Calculated properties

formula & space group & theory & result \\
\hline
V4Mn3Ga & Pmmm, orthorhombic & r²SCAN & ρλ along the worst axis 19.7 ×10⁻¹⁶ Ω m²; spin polarization of the current -55 % \\
BaLaRuIn2 & P4/mmm, tetragonal & r²SCAN & ρλ along the worst axis 22.3 ×10⁻¹⁶ Ω m² \\
Ca2FePdN & P4/mmm, tetragonal & r²SCAN & ρλ along the worst axis 75.2 ×10⁻¹⁶ Ω m² \\
AcPt2Pb & Pmma, orthorhombic & r²SCAN & ρλ along the worst axis 41.8 ×10⁻¹⁶ Ω m² \\
Ba3Ge4Si2 & C2/m & r²SCAN & ρλ along the worst axis 55.2 ×10⁻¹⁶ Ω m² \\
Hf6C5 & C2/m, monoclinic & r²SCAN & ρλ along the worst axis 29.4 ×10⁻¹⁶ Ω m² \\
Zr2TaC3 & I4/mmm, tetragonal & r²SCAN & ρλ along the worst axis 13.9 ×10⁻¹⁶ Ω m² \\
La2Pd2Si3 & Cmcm, orthorhombic & r²SCAN & ρλ along the worst axis 48.7 ×10⁻¹⁶ Ω m² \\
La5GaAl2 & I4/mcm, tetragonal & r²SCAN & ρλ along the worst axis 41.3 ×10⁻¹⁶ Ω m²; spin polarization of the current 11 % \\
Zr6ON5 & C2/m, monoclinic & r²SCAN & ρλ along the worst axis 11.3 ×10⁻¹⁶ Ω m² \\
HfAu6Zn5 & P2/m, monoclinic & r²SCAN & ρλ along the worst axis 24.3 ×10⁻¹⁶ Ω m² \\
Cr2Se3 & P-1, triclinic & r²SCAN & ρλ along the worst axis 950 ×10⁻¹⁶ Ω m²; spin polarization of the current 100 % \\
HfNb2Ga2 & P4/mbm, tetragonal & r²SCAN & ρλ along the worst axis 22.2 ×10⁻¹⁶ Ω m² \\
VMo3Cr4 & Pmmm, orthorhombic & r²SCAN & ρλ along the worst axis 11.4 ×10⁻¹⁶ Ω m²; spin polarization of the current -19 % \\
CaYAu6 & C2/m & r²SCAN & ρλ along the worst axis 15.0 ×10⁻¹⁶ Ω m² \\
MnFeNi4 & C2/m & r²SCAN & ρλ along the worst axis 11.1 ×10⁻¹⁶ Ω m²; spin polarization of the current 71 % \\
La3CrIn3Ge2 & P-62m, hexagonal & r²SCAN & ρλ along the worst axis 57.3 ×10⁻¹⁶ Ω m² \\
CaLaCo & Cmcm, orthorhombic & r²SCAN & ρλ along the worst axis 45.4 ×10⁻¹⁶ Ω m² \\
BaCuP & P63/mmc & r²SCAN & ρλ along the worst axis 179 ×10⁻¹⁶ Ω m² \\
ScMg8Pt6 & R-3, rhombohedral & r²SCAN & ρλ along the worst axis 18.7 ×10⁻¹⁶ Ω m² \\
ScAgGe & P-62m & r²SCAN & ρλ along the worst axis 161 ×10⁻¹⁶ Ω m² \\
Sr8Ir2In & C2/m & r²SCAN & ρλ along the worst axis 40.5 ×10⁻¹⁶ Ω m²; spin polarization of the current -4 % \\
Y2Ni9Ga & Cmmm, orthorhombic & r²SCAN & ρλ along the worst axis 14.7 ×10⁻¹⁶ Ω m²; spin polarization of the current 14 % \\
Ca2Pt8P & Amm2, orthorhombic & r²SCAN & ρλ along the worst axis 37.0 ×10⁻¹⁶ Ω m² \\
SrLaGa4 & P6/mmm, hexagonal & r²SCAN & ρλ along the worst axis 115 ×10⁻¹⁶ Ω m² \\
La2Ni2Ga & P4/mbm, tetragonal & r²SCAN & ρλ along the worst axis 17.6 ×10⁻¹⁶ Ω m² \\
YPdSi3 & I4mm, tetragonal & r²SCAN & ρλ along the worst axis 28.1 ×10⁻¹⁶ Ω m² \\
Sc2HfAuN & P4/mmm, tetragonal & r²SCAN & ρλ along the worst axis 31.1 ×10⁻¹⁶ Ω m² \\
La2Pd6GeB & R-3m & r²SCAN & ρλ along the worst axis 29.2 ×10⁻¹⁶ Ω m² \\
La3AgZn2 & P4/mmm, tetragonal & r²SCAN & ρλ along the worst axis 20.4 ×10⁻¹⁶ Ω m²; spin polarization of the current -10 % \\
ZrRhIr & P63/mmc & r²SCAN & ρλ along the worst axis 16.9 ×10⁻¹⁶ Ω m² \\
NbAl2 & Cmcm & r²SCAN & ρλ along the worst axis 28.1 ×10⁻¹⁶ Ω m² \\